Task: estimate the GGA-PBEsol result for the (110) surface plane of cubic Bi2 Ni1 (space group #205) (4.6 Å film).
Answer: surface energy 0.43 J/m²